Computed values

## diamond cubic Si (Fd-3m), Sb on Si's site next to a vacancy of Si, charge -2, spin 1/2, about D3d symmetry, nucleus: Si with 4 Si at 2.35 to 2.36 Å, 3.92 Å from the atom with the most spin, mean of 12 alike
DD-PBE0 on HSE06 geometries results
remark: probably depends on the cell's size; sensitive to the k-mesh
net spin on the atom (in its Voronoi cell): 0.005 electrons